crystal, symmetry, system, functional, remark, result, measured
Ni3In, P63/mmc, spins ferromagnetic, DFT-r2SCAN, -, density of states within about 0.2 eV of the Fermi level 0.834 states/eV per atom; spin polarisation near the Fermi level -60.77 %; largest spin moment on one atom 0.338 μB, -
SbGaSeTe2, R3m, -, WC, -, density of states within about 0.2 eV of the Fermi level 0.146 states/eV per atom, -
Nb4VRh5, P4/mmm, (001) in-plane biaxial strain of +1.5%, DFT-PBEsol, -, "density of states within about 0.2 eV of the Fermi level 0.927 states/eV per atom; mean in-plane stress, positive in tension 5.071 GPa", -
MgSc3Se, Cmcm, -, TM, "doubtful: the average over energy may be far from the value at the Fermi level itself, and can even change the other way", density of states within about 0.2 eV of the Fermi level 0.893 states/eV per atom, -
PtSn4, Ccce, uniaxially strained by +1% along [100], HSE12, -, "density of states within about 0.2 eV of the Fermi level 0.212 states/eV per atom; energy relative to the unstrained cell 1.043 meV/atom; uniaxial stress, positive in tension 1.471 GPa", -
Ca2MgPt4Al3, P-4m2, -, DFT-HSE06, -, density of states within about 0.2 eV of the Fermi level 0.315 states/eV per atom, -
Ti2Ta5, I4/mmm, (100) in-plane biaxial strain of -2.4%, DFT-PBEsol, -, "density of states within about 0.2 eV of the Fermi level 1.632 states/eV per atom; energy relative to the unstrained cell 13.98 meV/atom; mean in-plane stress, positive in tension -4.691 GPa", -
Sc2Mg3Ge, Pm, -, DFT-r2SCAN, -, density of states within about 0.2 eV of the Fermi level 0.825 states/eV per atom, -
Zr6RuSi2, P-62m, -, WC, -, density of states within about 0.2 eV of the Fermi level 1.104 states/eV per atom, -
iron rhodium, Pmma, -, DFT-PBEsol, not the ground state, density of states within about 0.2 eV of the Fermi level 1.567 states/eV per atom; spin polarisation near the Fermi level 29.88 %; largest spin moment on one atom 1.992 μB, "FeRh (ordered, Pm-3m): ordered moment 3.1 μB (for Fe, ferromagnetic phase, approximate)"
In3O, R-3c, -, DFT-PBEsol, -, density of states within about 0.2 eV of the Fermi level 0.296 states/eV per atom, -
SnCd3Se4, I4/mmm, (001) in-plane biaxial strain of -1%, DFT-PBEsol, -, "density of states within about 0.2 eV of the Fermi level 0.185 states/eV per atom; energy relative to the unstrained cell 2.260 meV/atom; mean in-plane stress, positive in tension -1.420 GPa", -
TbRu2CP, Cmcm, -, OFR2, -, density of states within about 0.2 eV of the Fermi level 0.919 states/eV per atom; spin polarisation near the Fermi level -62.86 %; largest spin moment on one atom 5.678 μB, -
ordered Cs0.5K0.5InPb, P4mm, -, HSEsol, "doubtful: the k-mesh, or the interpolation on it, may be too coarse", density of states within about 0.2 eV of the Fermi level 0.107 states/eV per atom, -
ordered ScSb0.5As0.25P0.25, P-3m1, -, HISS, -, density of states within about 0.2 eV of the Fermi level 0.124 states/eV per atom, -
La2Fe2Al2C, C2/m, -, DFT-PBEsol, -, density of states within about 0.2 eV of the Fermi level 0.734 states/eV per atom, -